Computed values

Mg2HgSe3 (Cc), Tm on Hg's site by r2SCAN+rVV10 with HSE06 band edges (remark: 4f levels left out) → (+1/0) thermodynamic transition level above the valence band edge 2.17 eV, donor ionization energy (+1/0) 0.03 eV
AsSe₂ (C2, monoclinic), H interstitial defect by r2SCAN+rVV10 with HSE06 band edges → (+1/-1) thermodynamic transition level above the valence band edge 0.76 eV, (+1/-1) thermodynamic transition level below the conduction band edge 1.00 eV
RuPSe (P21/c), N on Se's site by HSE06 → (+1/0) thermodynamic transition level above the valence band edge 0.14 eV, donor ionization energy (+1/0) 0.67 eV
Co12P7 (P-6) by r2SCAN → formation energy from the elements -0.40 eV per atom
Ag₃PS₄ (Pmn2₁, orthorhombic), O at the S position, position 2a, x/a = 0, y/b = 0.81, z/c = 0.16 by r2SCAN with HSE06 band edges → (0/-2) thermodynamic transition level above the valence band edge 1.91 eV, (0/-2) thermodynamic transition level below the conduction band edge 0.33 eV
Ta₅Mn (P4/mmm, tetragonal), (001) slab, terminated by Ta over Ta and Ta by r2SCAN → vacuum work function 4.13 eV
spinel ZnFe2O4 (Fd-3m), (110) surface, ending in half a plane of O over half a plane of Fe, half a plane of O and ZnFeO2, from the bulk band edges by HSE06 → EA 4.42 eV
CaMnBi2 (P4/nmm), dilute Cu solute by r2SCAN+rVV10 (remark: it replaces Mn) → solution energy at the solubility limit 0.48 eV, ΔV on adding the solute -7.2 Å³ per solute atom
BeCdSi₂P₄ (I4̄, tetragonal), O at the P position by r2SCAN with HSE06 band edges (remark: further charges may be stable) → (+1/-1) thermodynamic transition level above the valence band edge 1.15 eV, (+1/-1) thermodynamic transition level below the conduction band edge 0.90 eV
BaCuScSe₃ (Cmcm, orthorhombic), (100) slab, terminated by BaCuScSe₃ over BaCuScSe₃, from the bulk band edges by HSE06 → EA 3.03 eV
MnW₂Cl₁₀ (C2/c, monoclinic) by r2SCAN+U+rVV10 → formation energy from the elements -1.14 eV per atom
rutile (TiO₂), neutral O vacancy defect, in the oxygen-rich limit by r2SCAN → formation energy E_f 5.05 eV
black P (Cmce, orthorhombic), substitutional S atom, under the most favorable growth conditions for the defect by r2SCAN+rVV10 with HSE06 band edges → formation energy with the Fermi level at midgap 1.39 eV
hexagonal La₂O₃ (P3̄m1, trigonal), Si–O defect pair (Si_La–Oᵢ) by r2SCAN → (+3/+2) thermodynamic transition level above the valence band edge -0.11 eV, (+2/+1) thermodynamic transition level above the valence band edge 0.40 eV, (+1/-1) thermodynamic transition level above the valence band edge 0.85 eV
Ba₃Lu₄O₉ (R32, rhombohedral), Zr at the Lu position, multiplicity 6, Wyckoff letter c, fractional position 0, 0, 0.28 by r2SCAN with HSE06 band edges (remark: The perfect crystal gains by a distortion that a defect or a carrier set off in another calculation, so it is probably unstable at 0 K, and these numbers are for the undistorted form) → no-phonon line energy for hole trapping by the defect in charge state 0 4.21 eV, lattice relaxation energy for hole capture by the 0 charge state 0.61 eV, ⟨ħω⟩ (h⁺ capture, initial q = 0) 46 meV, lower bound on the Huang–Rhys factor S for hole capture in charge state 0 13.2, ΔEb (classical, nonradiative hole capture, q = 0) 5.27 eV, vertical emission energy for radiative hole capture by the 0 state 3.60 eV
LaInO₃ (P6₃cm, hexagonal), (213̄0) slab, terminated by a half-occupied layer of O over 0.5 In (out of LaInO), a half-occupied layer of O, LaIn₀.₅O₂ (out of LaInO₃) and LaInO₃, from the bulk band edges by r2SCAN → EA 3.03 eV
Sr2CuGaO3S (P4/nmm), Sr vacancy, site 2c at 0.25 0.25 0.41, in the growth that favours it most by r2SCAN with HSE06 band edges (remark: further charges may be stable) → formation energy with the Fermi level at midgap 1.46 eV
ScZrN₂ (P4/mmm, tetragonal), neutral Zr vacancy defect, in the zirconium-rich limit by r2SCAN → formation energy E_f 3.95 eV
Y₄Ti₃GeO₁₄ (R3̄m, rhombohedral), F at the O position, 18h position, fractional coordinates 0.14, 0.86, 0.69, optimal growth conditions for forming this defect by r2SCAN with HSE06 band edges (remark: further charges may be stable) → formation energy with the Fermi level at midgap -0.48 eV
Sb2S3 (P21/c) by r2SCAN+rVV10 → monolayer electron affinity χ 3.55 eV, vertical distance between the top and bottom atoms of a layer 2.64 angstrom, center-to-center distance between adjacent layers in the bulk 4.91 angstrom, shortest interlayer contact 3.30 angstrom
La₂InBi₅ (Cmmm, orthorhombic), (010) slab, terminated by Bi (out of InBi₃) over La by r2SCAN+rVV10 → vacuum work function 4.21 eV
WO₃ (P4̄2₁m, tetragonal), Ni at the W position by r2SCAN with HSE06 band edges (remark: further charges may be stable; The perfect crystal gains by a distortion that a defect or a carrier set off in another calculation, so it is probably unstable at 0 K, and these numbers are for the undistorted form) → (-2/-3) thermodynamic transition level above the valence band edge 1.20 eV, (-2/-3) thermodynamic transition level below the conduction band edge 1.28 eV, (-3/-4) thermodynamic transition level above the valence band edge 1.48 eV, (-3/-4) thermodynamic transition level below the conduction band edge 0.99 eV
RuSi₀.₆₂₅Ge₀.₃₇₅ (P2₁3, cubic), random-alloy phase by HSE06 → conduction band edge near k = (0.3, 0.22, 0) relative to the VBM 0.68 eV, conduction band edge near k = (0.33, 0.1, 0) relative to the VBM 0.69 eV
MgSiP2 (Pna21), O on P's site, site 4a at 0.05 0.61 0.36 by HSE06 → (+1/0) thermodynamic transition level above the valence band edge 1.17 eV, donor ionization energy (+1/0) 1.38 eV, acceptor ionization energy (0/-1) 1.39 eV, (0/-1) thermodynamic transition level below the conduction band edge 1.16 eV